DFT results

| formula | symmetry | method | DOS effective mass m_d* of the conduction band [m_e] | N_c at 300 K [cm⁻³] | energy distance from the lowest conduction band to the next [eV] | hole eff. mass [m_e] | valence-band density-of-states effective mass [m_e] | hole effective density of states (Nv) at 300 K [cm⁻³] |
|---|---|---|---|---|---|---|---|---|
| Na2AgPmBr6 | R3 | r2SCAN+rVV10 | 2.1 | 7.4e+19 | 0.46 | 3.9 | 11 | 9.3e+20 |